Computed values

Formula; System; Functional; Remark; Result
OH-terminated α-cristobalite SiO₂(101) with 4.9 single Si-OH groups per nm²; "band of the skeletal bend at Mo bonded to three N and O (mixed with the Mo-N stretch of N bonded to C and Mo; skeletal bend at C bonded to three C and N; the higher in wavenumber of 2 such; one mode per cell) at the reacting site after the step O-H* + Mo(NtBu)2(NMe2)2 → O-Mo(NtBu)2(NMe2)* + HNMe2, 1.6 nm² cell"; PBEsol; "not checked against measurements; the product may have lower forms; rough, from few k-points"; infrared intensity per cell, sum of the two in-plane polarizations 89 km/mol
(001) face of silicon (2×1 structure, rest of the surface covered with H); band of the antisymmetric Ge-H stretch of GeH2 bonded to two Ge (one mode per cell) at the reacting site after the step Ge2H6(g) → Ge2H5* + H* (at the two atoms of one dimer (bare Si and bare Ge)), 2.4 nm² cell; PBEsol; "not checked against measurements; the product may have lower forms"; IR intensity per cell with the field normal to the surface 7.9 km/mol